Computed values

At the DFT (PBEsol) level, PdNiLi4As4 (C2/m) shows an average first-shell bond length around the Li site of 3.026 Å.